Calculated properties

TiO₂(B), conduction electrons / HSE06 + SOC / maximum power factor divided by relaxation time at 300 K: 9.6 ×10¹⁰ W/(m K² s) / maximum power factor divided by relaxation time at 600 K: 22 ×10¹⁰ W/(m K² s) / maximum power factor divided by relaxation time at 900 K: 30 ×10¹⁰ W/(m K² s)
monoclinic Na₃BO₃ [P2₁/c], mobile holes (h⁺) / HSE06 + SOC (remark: The holes are so heavy that they may hop rather than move in bands, which the calculation assumes) / maximum power factor divided by relaxation time at 300 K: 6.8 ×10¹⁰ W/(m K² s) / maximum power factor divided by relaxation time at 600 K: 7.7 ×10¹⁰ W/(m K² s) / maximum power factor divided by relaxation time at 900 K: 6.8 ×10¹⁰ W/(m K² s)
orthorhombic B [Pnnm], conduction electrons / HSE06 + SOC / maximum power factor divided by relaxation time at 300 K: 19 ×10¹⁰ W/(m K² s) / maximum power factor divided by relaxation time at 600 K: 47 ×10¹⁰ W/(m K² s) / maximum power factor divided by relaxation time at 900 K: 72 ×10¹⁰ W/(m K² s)
monoclinic MgPSeS₂ [C2/m], mobile holes (h⁺) / r2SCAN + SOC / maximum power factor divided by relaxation time at 300 K: 13 ×10¹⁰ W/(m K² s) / maximum power factor divided by relaxation time at 600 K: 26 ×10¹⁰ W/(m K² s) / maximum power factor divided by relaxation time at 900 K: 35 ×10¹⁰ W/(m K² s)
pyrite-type MgTe₂, conduction electrons / HSE06 + SOC / maximum power factor divided by relaxation time at 300 K: 15 ×10¹⁰ W/(m K² s) / maximum power factor divided by relaxation time at 600 K: 25 ×10¹⁰ W/(m K² s) / maximum power factor divided by relaxation time at 900 K: 33 ×10¹⁰ W/(m K² s)
MgHgS2 [Cm], holes / r2SCAN + SOC / maximum power factor divided by relaxation time at 300 K: 8.8 ×10¹⁰ W/(m K² s) / maximum power factor divided by relaxation time at 600 K: 26 ×10¹⁰ W/(m K² s) / maximum power factor divided by relaxation time at 900 K: 45 ×10¹⁰ W/(m K² s)
Bi6HfO8(PO4)2 [C2], electrons / r2SCAN + SOC / maximum power factor divided by relaxation time at 300 K: 6.0 ×10¹⁰ W/(m K² s) / maximum power factor divided by relaxation time at 600 K: 12 ×10¹⁰ W/(m K² s) / maximum power factor divided by relaxation time at 900 K: 17 ×10¹⁰ W/(m K² s)
rhombohedral Ag₆TeO₆ [R-3], conduction electrons / r2SCAN + SOC (remark: The undoped crystal's own electrons and holes change the coefficient by 10 μV/K or more up to 10¹⁹ per cm³ at 600 K and up to 10¹⁹ at 900 K, and the second set's often at heavier doping and lower temperature too. Those values hang on the gap, and on giving electrons and holes the same relaxation time. r2SCAN usually makes a gap too narrow. HSE06 gives these bands a gap of 1.20 eV) / maximum power factor divided by relaxation time at 300 K: 3.2 ×10¹⁰ W/(m K² s) / maximum power factor divided by relaxation time at 600 K: 9.0 ×10¹⁰ W/(m K² s) / maximum power factor divided by relaxation time at 900 K: 16 ×10¹⁰ W/(m K² s)